Calculated properties

| compound | case | theory | remark | harmonic wavenumber [cm-1] | harmonic wavenumber with D in place of H [cm-1] |
|---|---|---|---|---|---|
| amorphous SiO2 with 4.1 OH per nm² | band of the bend of OH bonded to Si (the highest in wavenumber of 3 such; one mode per cell) at the reacting site before the step O-H* + SiMe3(OMe) → O-SiMe2(OMe)* + CH4, 1.5 nm² cell | r2SCAN+rVV10 | such values missed their lab check in r2SCAN+rVV10; one small patch, and a learned potential made the glass | 1080 | 830 |